{"formula": "ordered AlP0.5As0.5", "sg": "Cm, monoclinic", "xc": "r2SCAN", "remark": "doubtful", "conduction-band effective mass [m0]": 0.32}
{"formula": "Al2 As2 Ga2 P1 Sb1", "sg": "Aem2, orthorhombic", "case": "(010)-plane biaxial strain: -1.5%", "xc": "PBEsol", "conduction-band effective mass [m0]": 0.14}
{"formula": "Cd3ZnTe4", "sg": "Pm", "xc": "LDA", "conduction-band effective mass [m0]": 0.05}
{"formula": "Hf2ZrTiO8", "sg": "Pmm2", "case": "-1% biaxial strain in the (001) plane", "xc": "PBE", "conduction-band effective mass [m0]": 1.41}
{"formula": "Hf1 O6 Sr2 Ti1", "sg": "P4/mmm, tetragonal", "case": "uniaxial strain ∥ [100]: +2%, transverse dimensions constant", "xc": "PBEsol", "conduction-band effective mass [m0]": 0.62}
{"formula": "Ga1 In1 O3", "sg": "C2/m, monoclinic", "xc": "vdW-DF-cx", "conduction-band effective mass [m0]": 0.16}
{"formula": "Al1 Ga1 In2 Se6", "sg": "Cm, monoclinic", "xc": "PBEsol", "conduction-band effective mass [m0]": 0.15}
{"formula": "Al1 B1 N3 Y1", "sg": "P3m1, trigonal", "xc": "PBE", "conduction-band effective mass [m0]": 0.34}